| Compound | Space group | Case | Theory | Result | experiment |
|---|---|---|---|---|---|
| zirconium oxysulfide | No. 198 | - | r2SCAN | total magnetic moment per atom 0.0 μB/atom | - |
| ScRh₂Tl | No. 225 | - | r2SCAN | crystallographic density Dx 11.27 g/cc; formation energy with respect to competing phases -42 meV per atom; cohesive energy of the solid 4.89 eV/atom; density of states at the Fermi level 0.18 per eV per atom | - |
| SrPtP | P63/mmc | - | anisotropic Eliashberg theory in PBEsol | Tc (aniso. Eliashberg) 3.0 K | - |
| BeAs₂ | No. 98 | - | r2SCAN, on the structure from r2SCAN+rVV10 | electronic contribution to the dielectric constant (r2SCAN) 15.29 | - |
| thortveitite-type scandium pyrogermanate | - | - | r2SCAN, of the electrons alone, at long wavelengths | refraction index 1.891; Δn 0.052 | refractive index 1.847 |
| LuTiNbO6 | R3 | - | r2SCAN | enthalpy of formation -3.3 eV/atom | - |
| LaCuTeS | P21/c | - | Boltzmann equation in r2SCAN | lattice thermal conductivity (κxx + κyy + κzz)/3 at 300 K (r2SCAN, BTE) 1.76 W/(m K) | - |
| orthorhombic magnesium silicon nitride | No. 33 | carriers: electrons | a calculation of masses (PBEsol's bands fitted to HSE06's, without spin-orbit coupling) | HSE06 electron effective mass along the lightest direction 0.36 m_e; maximum eigenvalue of the electron effective mass tensor at the HSE06 level 0.38 m_e; density of states effective mass for electrons mde with the HSE06 hybrid functional 0.36 m_e; assured m*_DOS,e (HSE06) 0.36 m_e; n-type Fermi surface complexity factor Nv*K* from HSE06 1.0; assured n-type complexity factor calculated with the HSE06 hybrid functional 1.0 | - |
| Li₂ZnO₂ | No. 115 | - | the Bethe-Salpeter equation (on r2SCAN's bands) | BSE binding energy of the lowest singlet exciton 0.571 eV; E(first bright exciton) − E(S1) 0.000 meV; total oscillator strength per unit volume of the lowest-energy bright exciton 2.59 per nm³; f_osc (first bright exciton, optimal polarization) 3.9 per nm³; E(S1) − E(T1) 122.4 meV | - |
| MgMn₂N₂ | No. 12 | - | r2SCAN | maximum local magnetic moment 2.94 μB; saturation magnetisation μ_0M_s 0.00 T; abs(P(EF)) 0.0 %; lowest energy among non-FM spin configurations, referenced to FM -423 meV per magnetic atom | - |
| double perovskite K₂NaGaF₆ | - | - | r2SCAN | enthalpy of formation -3.1 eV/atom | - |
| LaMgRhIn4 | P4/mmm | - | PBE | volume 25 Å³ per atom | - |
| BiTeCl | Pnma | - | r2SCAN | ion-clamped dielectric constant 10.19 | - |
| AlSeBr | No. 14 | - | HSE06 | theoretical VBM–CBM gap 4.6 eV | - |
| LiAgAs2Te4 | C2/m | - | HSE06 | theoretical direct band gap 0.89 eV | - |
| BaPtP | P213 | - | r2SCAN+rVV10 | enthalpy of formation -1.3 eV/atom | - |
| CsRh₃PbS₂ | No. 166 | - | r2SCAN | total magnetic moment per atom 0.0 μB/atom | - |
| LaAg₂Si₂ | No. 139 | - | r2SCAN | highest Γ-point phonon frequency without LO–TO splitting 422 1/cm; lowest optical phonon frequency 94 1/cm; frequency of La vibrating in phase with its periodic images 101 1/cm | - |
| Ruddlesden-Popper Ba₂ZrS₄ | - | - | r2SCAN | crystallographic density Dx 4.18 g/cc; formation energy with respect to competing phases -3 meV per atom; cohesive energy of the solid 5.31 eV/atom | - |
| CsCaTaO4 | R-3 | - | r2SCAN | volume 21 Å³ per atom | - |
| beta-silicon nitride | No. 176 | - | r2SCAN | strongest IR peak position (770–1250 cm⁻¹) 894 1/cm; strength of the most intense infrared absorption line from 770 to 1250 cm⁻¹, normalised to the whole-spectrum total 53 %; integrated molar absorption coefficient of the strongest IR line from 770 to 1250 cm⁻¹ 4867 km/mol per formula unit; volume-normalized sum of IR mode intensities from 770 to 1250 cm⁻¹ 109.83 km/mol per Å³ | - |
| LiGaBr4 | Cmcm | - | rev-vdW-DF2 | total magnetic moment per atom 0.0 μB/atom | - |
| ScCuGe | No. 189 | - | r2SCAN | degree of current spin polarization (negative when minority-spin dominated) 0.0 %; ħω_p (minimum over directions) 1.47 eV; ħω_p (largest principal component) 2.42 eV; ρ0λ 56.0 10⁻¹⁶ Ω m²; product of bulk resistivity and mean free path along the most favourable axis 34.5 10⁻¹⁶ Ω m²; ρλ figure of merit along the least favorable axis 81.2 10⁻¹⁶ Ω m² | - |
| RbBaLaTi₃O₉ | No. 8 | gap: HSE06, wavelength: 1550, thickness: 500 | r2SCAN with independent particles and HSE06's gap, at 1550 nm | sub-direct-gap refractive index n(1550 nm) 2.23; birefringence at 1550 nm (if below the direct band gap) 0.053 | - |